## Al-doped Σ9 (114)[1-10] symmetric tilt grain boundary of fcc Ir, areal solute density 1/1.25 nm⁻²
r2SCAN results
remark: not checked against measurements; the parted cell's thin grains changed as it relaxed
surface segregation energy from a substitutional site in bulk Ir, solute at its most stable site on either fracture surface (negative if bound): -0.83 eV